Computed values

bond cleavage in gaseous MoCl$_2$(CO)⁻ yielding MoCl(CO)⁻ and a neutral Cl atom was studied in ωB97M-V//ωB97X-D3(BJ) (remark: not checked against measurements), where its dissociation energy at 0 K equals 4.69 eV.
Within HSE06 at r²SCAN's lattice, substitutional Be on the Ga site complexed with the H interstitial in wurtzite GaN (space group P6$_3$mc) (charge 0, C3v symmetry, local vibrational mode: the 3rd highest of 5, in a phonon gap) (remark: its lab check passed, but had no case like this) is found to have a harmonic wavenumber of 517 cm-1.
Within HSE06, substitutional Sr on the Zr site in monoclinic ZrO$_2$ (most favourable atomic arrangement for each defect charge) (remark: not checked against measurements) is found to have a lowest principal value of the elastic dipole (positive if it expands the crystal) (charge -2, Fermi level at the valence band top) of 10.6 eV, a middle principal value of the elastic dipole (positive if it expands the crystal) (charge -2, Fermi level at the valence band top) of 18.0 eV and a highest principal value of the elastic dipole (positive if it expands the crystal) (charge -2, Fermi level at the valence band top) of 25.4 eV.
Within ωB97X-D3(BJ), the gas-phase reaction between In(CH$_3$)$_3$ and CH$_3$ yielding In(CH$_2$)(CH$_3$)$_2$ and CH$_4$ by abstraction is found to have a reaction entropy at 298 K and 1 bar of -3.5 J/(mol K) and a zero-point contribution to the reaction enthalpy of 6.4 kJ/mol.
Within r²SCAN+rVV10, atomic F on Cl/Si(111) with a single Cl bonded to each top Si atom (adsorbate surface density 0.87 × 10¹⁸ m⁻²) (remark: a bond of the surface opens) is found to have a net Bader charge on the adsorbate of -0.89 e, a vacuum level shift on adsorption of 0.03 eV and a magnitude of the adsorbate's Hirshfeld spin moment of 0.01 μB.
the gas-phase dissociative electron attachment e⁻ + InCl(OtBu) → In(OtBu) + Cl⁻ was studied in r²SCAN-D4//ωB97X-D3(BJ) (remark: not checked against measurements), where its thermochemical threshold energy at 0 K equals -1.29 eV.
Within r²SCAN+rVV10//rev-vdW-DF2, the reaction cyclo[CCCCHCHCH]* → CCHCHCHCC* on Mo(321) (remark: the same calculation in rev-vdW-DF2 missed its lab check; the barrier may be too low, as DFT didn't follow the whole path) is found to have an activation barrier from the adsorbed reactant of 0.52 eV.
Within RPBE at r²SCAN's lattice, substitutional Si on the Zn site in wurtzite ZnO (space group P6$_3$mc) (charge +2, C3v symmetry, local vibrational mode: the highest of 3, 2-fold degenerate) (remark: its lab check passed, but had no case like this) is found to have a harmonic wavenumber of 828 cm-1.
A Si monovacancy complexed with the O interstitial in 4H-SiC (most favourable atomic arrangement for each defect charge) was studied in DD-r²SCAN (remark: not checked against measurements), where its relaxation volume (charge -1, Fermi level at the valence band top) equals 1.5 Å³, its relaxation volume (charge -1, Fermi level at the conduction band bottom) equals 1.0 Å³, its slope of the formation energy with tensile biaxial strain in the (001) plane (charge -1, Fermi level at the valence band top) equals 109 meV/%, its slope of the formation energy with tensile strain under uniaxial stress along [100] (charge -1, Fermi level at the valence band top, minimum over orientations) equals -21 meV/% and its slope of the formation energy with tensile strain under uniaxial stress along [100] (charge -1, Fermi level at the valence band top, maximum over orientations) equals 171 meV/%.
solid Cu(hfac)2 (molecular crystal, space group P-1, 1 formula unit per primitive cell) was studied in r²SCAN+rVV10//rev-vdW-DF2 (remark: the same calculation in rev-vdW-DF2 missed its lab check on differences between like compounds; melting and decomposition are ignored; a very soft mode may overstate the entropy and pressure), where its log10 of the vapor pressure in Pa (0 °C) equals -7.4, its log10 of the vapor pressure in Pa (25 °C) equals -5.2, its log10 of the vapor pressure in Pa (50 °C) equals -3.3, its log10 of the vapor pressure in Pa (100 °C) equals -0.4 and its sublimation temperature at a vapor pressure of 1 Torr equals 429 K.
Within PBEsol, the band of the bend of OH bonded to Si (the highest in wavenumber of 3 such; one mode per cell) at the reacting site before the step O-H* + SiMe3Cl → O-SiMe3* + HCl on a-SiO$_2$ surface at a coverage of 4.1 OH/nm² (1.5 nm² supercell) (remark: not checked against measurements; one small patch, and a learned potential made the glass) is found to have an infrared intensity (per cell, field normal to the surface) of 20 km/mol.
gaseous RuO2⁺ (doublet, cation of: ruthenium dioxide) was studied in ωB97X-D3(BJ), where its zero-point energy equals 0.150 eV.
Within r²SCAN+rVV10, Mo(NtBu)2(NMe2)2 adsorbed on bare W(110) (coverage 0.67 per nm², intact) (remark: partly dissociated, with a bond stretched by over 18%; at best metastable, as a reacted form is lower in r2SCAN+rVV10) is found to have a net Bader charge on the adsorbate of -1.63 e and a work function change on adsorption of -1.71 eV.
Within r²SCAN+rVV10//rev-vdW-DF2, the bond scission of adsorbed CH$_3$NHCHCH$_2$ that gives CH$_3$NHCCH$_2$* and H* on ruthenium (0001) (remark: the same calculation in rev-vdW-DF2 missed its lab check) is found to have an activation barrier from the adsorbed reactant of 0.33 eV and an energy of the transition state relative to the gas-phase reactant of -2.10 eV.
β-Ga2O3 (C2/m) with Mo on 1.67% of the Ga sites (6.3×10²⁰ cm⁻³) (periodic array of neutral dopants, site beside 6 O, at the undoped r2SCAN lattice, no spin-orbit coupling) was studied in r²SCAN (remark: not checked against measurements), where its computed mean energy of the second-lowest majority-spin Mo d level in the gap (above the valence band edge) equals 2.64 eV, its computed bottom of the second-lowest majority-spin Mo d level in the gap (above the valence band edge) equals 2.60 eV, its computed top of the second-lowest majority-spin Mo d level in the gap (above the valence band edge) equals 2.68 eV, its filling of the second-lowest majority-spin Mo d level in the gap equals 100 % and its share on Mo of the second-lowest majority-spin Mo d level in the gap equals 79 %.
An O atom (bonded to 2 In and 1 Ga; 3.93 Å from the defect) at an O vacancy holding one H (charge -1; as H on metal; the missing O was bonded to 1 In and 2 Ga; nearest metals Ga at 1.5 Å, Ga at 1.7 Å, In at 2.7 Å, Zn at 3.1 Å and In at 3.5 Å) in amorphous In-Ga-Zn oxide (In:Ga:Zn = 1:3:2) was studied in HSE06 on r²SCAN geometries (remark: such values missed their lab check; a learned potential made the glass; metals trap two of the electrons, and in HSE06 such forms are almost never as stable as charge +1), where its quadrupole coupling C_Q of ¹⁷O equals 5.81 MHz.
Substitutional Be on the Pb site in orthorhombic PbZrO$_3$ (Wyckoff site 4g, coordinated by 4 O atoms, average bond length 2.50 Å, chemical potentials set to those of the pure elements) was studied in rev-vdW-DF2 with HSE06 band edges (remark: a lower state may be missing; not checked against measurements), where its formation energy with Fermi level in mid gap equals -1.80 eV and its most stable charge with Fermi level in mid gap equals 0.00 e.
Substitutional Hf on the In site complexed with a Zn antisite on the Ga site in InGaZnO$_4$ (space group P2/m) (cation-ordered cell, minimum-energy defect configuration for every charge state) was studied in HSE06 (remark: not checked against measurements), where its relaxation volume (charge +1, Fermi level at the valence band top) equals 4.1 Å³ and its relaxation volume (charge +1, Fermi level at the conduction band bottom) equals 7.8 Å³.
An inhibitor layer of 1-hexyne (bound by BuCCH + OH* → C6H9* + H2O) on amorphous HfO$_2$ with 6.7×10¹⁴ OH/cm² (1.19 nm² surface unit cell) was studied in r²SCAN+rVV10 (remark: this method missed its lab check on layers' densities and losses; one patch of a glass that a learned potential made; the full layer is unfavourable at 200 °C and 100 Pa), where its saturation coverage (until sites run out or further molecules gain over 0.7 eV less than the first) equals 5.0 molecules per nm².
Within PBEsol ΔSCF on r²SCAN+rVV10 geometries, a C atom (in CH3; bonded to 3 H, and to Al of the surface) of reacted SiMe3(OMe) (split into C3H9OSi (on Al and O) and CH3 (on Al)) on bare alpha-Al$_2$O$_3$ (0001) (adsorbed at a surface density of 0.73 × 10¹⁴ per cm²) (remark: not checked against measurements; other products may be lower) is found to have a core-level C 1s binding-energy shift (relative to C bonded to 3 H and Si in gaseous SiMe3(OMe)) of -1.67 eV.
Within ωB97M-V//r²SCAN+rVV10, the reaction [C5H7O2]* + Ru(EtCp)2 → EtCp* + [C5H7O2]Ru(EtCp) (Ru(EtCp)2 = bis(ethylcyclopentadienyl)ruthenium) at a full inhibitor layer of acetylacetone (enol) (bound by Hacac + NH2* → C5H7O2* + NH3; 3.4 per nm²), less one molecule per cell, on a-Si$_3$N$_4$ with 4.3 NH$_2$/nm² and 4.3 NH/nm² (1.16 nm² surface unit cell) (remark: not checked against measurements; from a constrained structure, not a true saddle; its edge-sharing tetrahedra may be unusually reactive; one patch of a glass that a learned potential made; the slab has a lower form) is found to have a transition-state energy (relative to the separated reactants) of 5.84 eV and an activation barrier (from the adsorbed state) of 6.78 eV.
Within HSE06, P42/nmc tetragonal HfO$_2$, Y on 12.5% of cation sites, compensating O vacancies on 3.12% of O sites (zero external stress, random alloy modelled by one Hf$_{28}$Y$_4$O$_{62}$ SQS) (remark: not checked against measurements; the tetragonal cell is distorted, and is tetragonal only on average) is found to have a computed band gap (counting any defect levels) of 6.05 eV.
the clean NiAl(110) surface with an adsorbed Rh_2 cluster (lowest-energy flat-lying configuration) was studied in r²SCAN+rVV10, where its shortest Rh-Rh distance within the cluster equals 2.59 Å, its shortest distance to a surface Al atom equals 2.32 Å, its net Bader charge on the cluster equals -1.99 e, its net Hirshfeld spin moment on the cluster equals 1.1 μB and its adhesion energy against the free cluster frozen in this shape (positive if bound) equals 7.52 eV.
Within ωB97M-V//ωB97X-D3(BJ), the gas-phase electron-impact dissociative ionization Ir(SiH$_3$) + e⁻ → SiH$_3$⁺ + Ir + 2e⁻ (remark: not checked against measurements) is found to have a thermochemical threshold energy at 0 K of 11.01 eV.